At the mTASK level, the (100) surface of Ca2GeP2 (space group Cmc21) (3.8 Å film) (remark: doubtful) shows a calculated minimum vertical band gap of 2.080 eV. According to vdW-DF2, a (010)-oriented surface of SnAgYTe₃ (space group P2₁/m) (8.5 Å film) has a calculated minimum vertical band gap of 0.807 eV. At the HSE06+D3 level, a sheet of TaNaOCl₄ (space group C2/m) (1 layer) shows a calculated minimum vertical band gap of 4.305 eV and a mh* (harmonic average over directions) of 2.413 m_0. At the HISS level, HfCu₂SSe₂ (space group C2/m) shows a calculated minimum vertical band gap of 1.965 eV. According to r2SCAN, ilmenite-type zinc metasilicate has a calculated minimum vertical band gap of 4.941 eV. According to HSE06, a (100)-oriented surface of AlIn₂ScN₄ (space group I4̄) (12.0 Å film) has a calculated minimum vertical band gap of 0.814 eV. At the HSE03 level, a (010)-oriented surface of wolframite-type indium orthoniobate (5.8 Å film) shows a calculated minimum vertical band gap of 4.540 eV. According to HSE06, a (100)-oriented surface of Al₂InNP₂ (space group I4̄m2) (9.4 Å film) has a calculated minimum vertical band gap of 1.236 eV. At the HSEsol level, a (010)-oriented surface of ZnCu₂SiSSe₃ (space group Cm) (3.8 Å film) shows a calculated minimum vertical band gap of 3.087 eV. According to HSE06, the (10-10) surface of LiRhSe2 (space group P-3m1) (9.8 Å film) has a calculated minimum vertical band gap of 0.530 eV. According to HSE06+D3, Hf₄SSe₆Te (space group Cm) has a calculated minimum vertical band gap of 0.849 eV. According to HISS, a sheet of SnKFI₂ (space group P2₁/m) (2 layers) has a calculated minimum vertical band gap of 3.712 eV and a mh* (harmonic average over directions) of 0.770 m_0.